First-principles data

DFT (LDA) predicts that In5N4P [R3m] (external pressure of 20 GPa) has a density of states within about 0.2 eV of the Fermi level of 0.061 states/eV per atom.